DFT results

copper gallium disulfide (CuGaS2) (P4/mmm, no. 123) by GGA-PBE => DOS near EF (about ±0.4 eV) 0.365 states/eV per atom
gallium(III) arsenide (GaAs) (P-3m1, no. 164), neutral As-site vacancy, As-rich case, periodic cell with 36 atoms by rev-vdW-DF2 (remark: doubtful: it includes the strain energy of another functional's geometry) => formation energy 0.25 eV